{"formula": "InB3N4", "sg": "P-43m", "xc": "DFT-r2SCAN", "average volume per atom [Å³ per atom]": 8.0}
{"formula": "La6Sc2SO", "sg": "Fm-3m", "xc": "DFT-HSE06", "average volume per atom [Å³ per atom]": 30.6}
{"formula": "TiAgCu2", "sg": "Fm-3m", "xc": "OFR2", "average volume per atom [Å³ per atom]": 13.8}
{"formula": "LaScSb", "sg": "P4/nmm", "xc": "DFT-PBEsol", "average volume per atom [Å³ per atom]": 27.5}
{"formula": "ordered HgSn0.5Si0.5As2", "sg": "I-4", "case": "+2% equibiaxial strain in (001)", "xc": "DFT (LDA)", "average volume per atom [Å³ per atom]": 25.8}
{"formula": "Be4Se3O", "sg": "P-43m", "case": "-2% uniaxial strain along [110]", "xc": "DFT-PBEsol", "average volume per atom [Å³ per atom]": 13.8}
{"formula": "Mg2Ir3Sb", "sg": "P-3m1", "xc": "DFT-HSE06", "average volume per atom [Å³ per atom]": 15.2}
{"formula": "YScAu2Ga2", "sg": "P-3m1", "xc": "DFT-PBEsol", "average volume per atom [Å³ per atom]": 19.1}
{"formula": "MgPb3Sn2Te6", "sg": "C2/m", "case": "P = 2 GPa", "xc": "DFT-r2SCAN", "average volume per atom [Å³ per atom]": 31.3}
{"formula": "W2SiC", "sg": "Imm2", "xc": "HISS", "average volume per atom [Å³ per atom]": 12.5}
{"formula": "La3AlO", "sg": "P4/mmm", "xc": "vdW-DF-cx", "average volume per atom [Å³ per atom]": 24.3}
{"formula": "Mg2PdAuAl", "sg": "C2/c", "xc": "EAM (force field)", "remark": "doubtful: it relaxed to a cell whose proportions differ from the given one's by over 8%", "average volume per atom [Å³ per atom]": 19.8}
{"formula": "GaAl4As3Bi2", "sg": "R3m", "xc": "DFT (LDA)", "average volume per atom [Å³ per atom]": 25.5}
{"formula": "ordered Hf0.25Zr0.75I2", "sg": "R3m", "xc": "HSE06+D3", "average volume per atom [Å³ per atom]": 30.7}
{"formula": "BaZn3Ga", "sg": "I4mm", "xc": "DFT-PBEsol", "average volume per atom [Å³ per atom]": 21.1}
{"formula": "CrAu3", "sg": "Pm-3m", "xc": "DFT-r2SCAN", "average volume per atom [Å³ per atom]": 17.1}